DFT results

r2SCAN predicts that the (010) face of tungsten diarsenide (C2/m) (6.6 Å film) has a surface energy of 1.43 J m-2.
HSE06 predicts that the (001) surface of MgY4Te5 (I4/m) (9.1 Å film) (remark: doubtful: it includes the strain energy of another functional's geometry) has a surface energy of 0.40 J m-2.
r2SCAN+SOC predicts that the (100) face of Sr-La-Au compound SrLa5Au6 (Cmmm) (7.9 Å film) has an E_vac − EF of 2.79 eV.
LDA predicts that the (100) face of yttrium osmium silicide (YOs2Si2) (I4/mmm) (4.1 Å film) (remark: doubtful: it includes the strain energy of another functional's geometry) has a surface energy of 2.60 J m-2.
r2SCAN gives the (110) surface of HfNH (F-43m) (10.4 Å film) an ionization potential (IP) of 4.66 eV.
r2SCAN gives a neutral B interstitial in La8Si5As (I-4) (28-atom cell) a DOS within ~0.4 eV of EF of 0.563 states/eV per atom.
HSE06 gives the (110) surface of SrMgLaIn (P4mm) (8.4 Å film) a DOS within ~0.2 eV of EF of 0.596 states/eV per atom.
HSE06 predicts that a Sn-for-Ga substitution (SnGa) in Ir-Ga-Al compound IrGa4Al (I4/mcm) (1 in 16) (remark: doubtful) has a DOS within ~0.4 eV of EF of 0.240 states/eV per atom.
HSE06 predicts that the Ba-Ca-Mg compound Ba2CaMg3 (P4/mmm) has a DOS within ~0.4 eV of EF of 0.772 states/eV per atom.
r2SCAN predicts that the Ti-Ta-Pt compound TiTa5Pt2 (P-4m2) has an E_form of -0.52 eV atom⁻¹.
HSE06 predicts that a Mg-for-Cr substitution (MgCr) (4-fold site) in calcium chromium oxide (Ca2Cr2O5) (Cm) (1 in 8) (remark: not the ground state) has a unit-cell parameter a of 7.730 Å, a b of 14.78 Å, a length of lattice vector c of 5.367 Å, a mean distance between the dopant and its 4 nearest neighbours of 1.959 Å and a lattice volume change on a per-atom basis of -0.021 %.
PBEsol gives a neutral K vacancy (5-fold site) in KAs (P212121) (32-atom cell, K-rich) a defect formation energy of 1.48 eV.
LDA predicts that the (010) face of potassium palladium sulfide (K2PdS2) (Cmc21) (11.5 Å film) (remark: doubtful: it includes the strain energy of another functional's geometry) has a surface energy of 0.57 J m-2.
HSE06 gives the (100) surface of Pb4S3Se (Pmmn) (10.5 Å film) an ionization potential (IP) of 4.53 eV.
r2SCAN+SOC predicts that the (0001) surface of In2Te (P-3m1) (22.1 Å film) has a DOS within ~0.2 eV of EF of 0.313 states/eV per atom.
PET-OMat-S (machine-learned potential) predicts that the (11-20) face of Hf3NbC2Si2 (P3m1) (6.4 Å film) has a surface energy of 1.96 J m-2.
r2SCAN gives the Rh-Ni-Cu compound RhNi4Cu4 (I4/mmm) (remark: doubtful: it includes the strain energy of another functional's geometry) an E_form of 0.07 eV atom⁻¹.
r2SCAN gives a Ni-for-Co substitution (NiCo) in Be-Co-Al compound Be4CoAl (F-43m) (1 in 8) a net spin magnetisation per cell of 0.998 μB and a largest atomic spin magnetic moment of 0.162 μB.
DSH+SOC gives NbVCo2Ge2 (Pm) a calculated largest spacing between adjacent energy levels near the Fermi level of 1.128 eV and a calculated energy gap between occupied and unoccupied states of 1.128 eV.
PBEsol predicts that the (0001) face of tantalum selenide (Ta3Se4) (P63/m) (8.5 Å film) has a DOS within ~0.2 eV of EF of 0.786 states/eV per atom.
HSE06 predicts that the Ti-In compound Ti3In (Fm-3m) has a total magnetic moment per atom of 0.58 μ_B/atom.
r2SCAN predicts that La3Ni3Au3Sn5Sb (P2) (far pair) (remark: doubtful: the reference from which the result counts may be unsound) has an energy change ΔE on forming the pair from isolated defects of 0.022 eV.
MS-PBEl predicts that the (101) face of hafnium iridium arsenide (Hf4IrAs) (P4/mcc) (4.2 Å film) has an E_vac − EF of 3.69 eV.
LDA predicts that an I-for-Te substitution (ITe) in niobium telluride (Nb3Te2) (I4/mmm) (1 in 10) has a DOS within ~0.4 eV of EF of 0.582 states/eV per atom.